Within vdW-DF-C09, the (0001) surface of β-MoSi2 (P6222) (8.8 Å film) is found to have a work function of 4.22 eV. In the lab, MoSi2 (I4/mmm) shows a work function of 4.73 eV. Within GGA-PBE, the Al<sub>2</sub>Si (10-10) surface (P-3m1, #164) (17.2 Å thick) is found to have a work function of 4.18 eV.